With r²SCAN, we obtain for hexagonal Cu2Hf (P6/mmm) an electrons per atom (filled shells, Hf 5d) of 3.4, a band centre from the Fermi level (filled shells, Hf 5d) of -2.45 eV, an electrons per atom (filled shells, Cu 3d) of 9.7 and a band centre from the Fermi level (filled shells, Cu 3d) of -3.43 eV.
Calculations on monoclinic Sc2Na2TeS6 (C2/m) with r²SCAN yield an electron density of states mass of 5.1 m_e, an effective density of conduction states at 300 K of 2.9e+20 per cm³, a distance to the next conduction band of 0.01 eV, a hole mass of 1.2 m_e, a hole density of states mass of 5.3 m_e and an effective density of valence states at 300 K of 3e+20 per cm³.
Calculations on Y6CoIn2 (Fm-3m) with r²SCAN yield a states at the Fermi level per eV per atom of its element (Y 4d) of 0.81, a states at the Fermi level per eV per atom of its element (Co 3d) of 0.17, a states at the Fermi level per eV per atom of its element (In 5s) of 0.017 and a states at the Fermi level per eV per atom of its element (In 5p) of 0.48.
With r²SCAN, we obtain for Ba4AuSn (C2/c) a resistivity times mean free path along worst axis of 140 ×10⁻¹⁶ Ω m².
With r²SCAN, we obtain for orthorhombic AuMg2Sc (Cmcm) an interband ε2 (0.5 eV) of 81, an interband ε2 (0.75 eV) of 49, an interband ε2 (1 eV) of 42, an interband ε2 (1.25 eV) of 37, an interband ε2 (1.5 eV) of 28 and an interband ε2 (2 eV) of 14.
With r2SCAN+rVV10, we obtain for monoclinic C3H11IN2 (P2_1/c) a mean Bader basin volume (C) of 8.0 Å³, a mean Bader basin volume (H) of 5.6 Å³, a mean Bader basin volume (N) of 14.1 Å³ and a mean Bader basin volume (I) of 53.0 Å³.
With r²SCAN, we obtain for tetragonal Mo2NbHf (P4/mmm) a permittivity at 633 nm (ε1) of -4.8 and a permittivity at 633 nm (ε2) of 14.
Calculations on langbeinite-type K2Ni2S3O12 with r2SCAN+U yield an elastic constant (C11) of 126 GPa, an elastic constant (C12) of 37.7 GPa and an elastic constant (C44) of 38.0 GPa.